Computed values

compound; space group; case; theory; remark; electron affinity [eV]
Hg3SnS4(100) surface; I-42m; 15.0 Å film; DFT (PBEsol); -; 4.35
TiZr2Se6; P-31m; two-dimensional crystal, 2 layers; rVV10; -; 5.42
indium monophosphide (InP); -; slab model of the (100) surface, about 14 Å thick, with Sb for the outermost P; HSE06 hybrid DFT; -; 3.65
In5PAs2Sb2(100) surface; I-4m2; 6.6 Å film; HSE03; -; 4.33
BiScTe3; R3m; two-dimensional crystal, 2 layers; r2SCAN meta-GGA; doubtful; 5.75
2H delafossite copper(I) aluminate(10-10) surface; -; 7.4 Å film; HSE06 hybrid DFT; -; 2.67
AuKBr3; -; slab model of the (100) surface, about 11 Å thick (on the ordered crystal's own axes), with Cl for the outermost Br; HISS; -; 5.15
RbSnInCl6; P312; (11-20) surface, 7.0 Å film; HSE06 hybrid DFT; -; 2.86
CaBaAs2(11-20) surface; P-6m2; 7.1 Å film; HISS+SOC; doubtful: the cells may differ in a second way, such as a distortion that only some of them made, so their differences needn't come from the stated change; 2.82
bismuth triselenide (Bi2Se3); P21/m; (100) facet, 7.2 Å film; optB86b-vdW; -; 4.65
Pb2MgSSe2(100) surface; Imm2; 4.1 Å film; r2SCAN+SOC; -; 2.94
ZnHgS2(010) surface; Pna21; 4.0 Å film; HISS; -; 3.45
Sn4ZrS10; -; two-dimensional crystal; r2SCAN meta-GGA; -; 5.69
Sr2InNbO6; P21/c; (010) surface, 11.5 Å film; HSE06 hybrid DFT; -; 2.50
Hf5SSe8Te; Cm; two-dimensional crystal, 2 layers; HSE03; -; 4.91
HgSrO2; -; slab model of the (11-20) surface, about 12 Å thick, with Mg for the outermost Hg; HSE06 hybrid DFT; -; 1.73
Ge2SeTe; Pmc21; sheet, 2 layers; DFT-LDA; doubtful: the cells may differ in a second way, such as a distortion that only some of them made, so their differences needn't come from the stated change; 3.81
CaTi2WO8; C2/m; (110) surface, 14.1 Å film; r2SCAN meta-GGA; -; 5.27
TiSe2; P-3c1; sheet, 2 layers; MS1; -; 5.34
Be2MgP2(11-20) surface; P-3m1; 9.1 Å film; BLYP; -; 3.61
Bi3SbS6(110) surface; Cmc21; 8.5 Å film; r2SCAN meta-GGA; -; 3.91
Al2SbBi; -; slab model of the (110) surface, about 9 Å thick, with As for the outermost Bi; HISS; -; 4.01
CuTeSeCl; P21/c; sheet, 3 layers; rVV10; -; 4.68
PdP2S6; C2; two-dimensional crystal, 3 layers; HSE06+D3; -; 5.30